cubic Al3InP4 in #215 by PBE → volumetric mass density 3.003 g cm⁻³, average nearest-neighbor distance 2.414 Å, lattice parameter along the a axis 5.612 Å, average distance from Al to its 4 nearest neighbors 2.396 Å, average distance from In to its 4 nearest neighbors 2.540 Å
monoclinic CaMg2As2 in #12 by PBE → volumetric mass density 3.345 g cm⁻³, average nearest-neighbor distance 2.747 Å, average distance from As to its 4 nearest neighbors 2.684 Å; vs lab value: CaMg2As2 (Al2CaSi2 type, P-3m1): density 3.4 g/cm³ (X-ray density)
tetragonal MgCdS2 in #123 by PBE → volumetric mass density 4.267 g cm⁻³, average nearest-neighbor distance 2.693 Å, average distance from Cd to its 6 nearest neighbors 2.693 Å, average distance from Mg to its 6 nearest neighbors 2.693 Å
tetragonal Mn2CoPtNi12 in #139 by PBE → volumetric mass density 9.625 g cm⁻³, average nearest-neighbor distance 2.506 Å, lattice parameter along the a axis 5.066 Å, lattice parameter c 14.37 Å, average distance from Co to its 12 nearest neighbors 2.519 Å, average distance from Pt to its 12 nearest neighbors 2.552 Å
Hf2Ti2NbC4N in Imm2 by r²SCAN → volumetric mass density 8.996 g cm⁻³, average nearest-neighbor distance 2.201 Å, lattice parameter along the a axis 3.173 Å, b lattice parameter 4.452 Å, lattice parameter c 15.88 Å, average distance from N to its 6 nearest neighbors 2.259 Å
monoclinic InGa3Al2As2N4 in #8 by PBE → volumetric mass density 5.277 g cm⁻³, average nearest-neighbor distance 2.052 Å, lattice parameter along the a axis 18.36 Å, b lattice parameter 3.421 Å, lattice parameter c 5.858 Å, β angle of the conventional unit cell 92.77 deg
Rb2O6IBr in R3m by r²SCAN → volumetric mass density 4.260 g cm⁻³, average nearest-neighbor distance 2.006 Å, lattice parameter along the a axis 6.318 Å, lattice parameter c 16.02 Å, average distance from Br to its 3 nearest neighbors 1.670 Å, average distance from I to its 3 nearest neighbors 1.809 Å
monoclinic Ca3MgCl8 in #12 by PBE+D3(BJ) → volumetric mass density 2.263 g cm⁻³, average nearest-neighbor distance 2.611 Å, lattice parameter along the a axis 11.54 Å, b lattice parameter 7.924 Å, lattice parameter c 8.959 Å, β angle of the conventional unit cell 130.0 deg
hexagonal Ge3Sn3P8 in #174 by PBE → volumetric mass density 3.599 g cm⁻³, average nearest-neighbor distance 2.395 Å, lattice parameter along the a axis 10.69 Å, lattice parameter c 3.833 Å, average distance from P to its 3 nearest neighbors 2.453 Å
tetragonal LuBiV2O8 in #82 by r²SCAN → volumetric mass density 7.043 g cm⁻³, average nearest-neighbor distance 1.836 Å, lattice parameter along the a axis 5.056 Å, lattice parameter c 11.32 Å, average distance from Lu to its 8 nearest neighbors 2.348 Å, average distance from Bi to its 8 nearest neighbors 2.431 Å
monoclinic LiBi7SbInTe14 in #6 by PBE+D3(BJ) → volumetric mass density 7.548 g cm⁻³, average nearest-neighbor distance 3.027 Å, lattice parameter along the a axis 7.516 Å, b lattice parameter 4.364 Å, lattice parameter c 23.43 Å, β angle of the conventional unit cell 90.04 deg
orthorhombic Ti2ZrRuO8 in #71 by PBE → volumetric mass density 5.087 g cm⁻³, average nearest-neighbor distance 1.986 Å, lattice parameter along the a axis 6.075 Å, b lattice parameter 6.665 Å, lattice parameter c 6.709 Å, average distance from Ru to its 6 nearest neighbors 2.011 Å
tetragonal InSn3 in #139 by PBE → volumetric mass density 7.015 g cm⁻³, average nearest-neighbor distance 3.351 Å, lattice parameter along the a axis 4.995 Å, lattice parameter c 8.937 Å, average distance from In to its 12 nearest neighbors 3.411 Å, average distance from Sn to its 12 nearest neighbors 3.411 Å
monoclinic TaNbMoWAs8 in #8 by r²SCAN → volumetric mass density 9.079 g cm⁻³, average nearest-neighbor distance 2.579 Å, lattice parameter along the a axis 13.61 Å, b lattice parameter 3.381 Å, lattice parameter c 9.224 Å, β angle of the conventional unit cell 96.67 deg
trigonal NdMn6Si3Ge3 in #156 by PBE → volumetric mass density 7.037 g cm⁻³, average nearest-neighbor distance 2.502 Å, lattice parameter along the a axis 5.124 Å, lattice parameter c 8.055 Å, average distance from Ge to its 6 nearest neighbors 2.548 Å, average distance from Si to its 6 nearest neighbors 2.541 Å
monoclinic La2YScO6 in #6 by PBE → volumetric mass density 5.029 g cm⁻³, average nearest-neighbor distance 2.159 Å, lattice parameter along the a axis 6.343 Å, b lattice parameter 4.048 Å, lattice parameter c 6.757 Å, β angle of the conventional unit cell 105.0 deg